Computed values

We ran DFT-r2SCAN on a free-standing 0.47 nm diameter [100] nanowire of Al3Hf (I4/mmm) (D022 structure, 4 atoms per repeat, as Al3Hf, in a competing spin state with moments of up to 0.26 μB that sum to 0.42 μB) (remark: magnetic here, unlike the bulk, perhaps spuriously; functionals differ widely on its moments) and found that its energy per 4-atom cell relative to the spin state with moments of up to 0.15 μB summing to 0.31 μB is -0.003 eV.